Calculated properties

Formula; Space group; Functional; Remark; Result
MgPbO2; P4mm; LAK; doubtful: it includes the strain energy of another functional's geometry; heat of formation -1.95 eV/atom
SrTiGa4; P6/mmm; GGA-PBEsol; doubtful; a-axis length 4.168 Å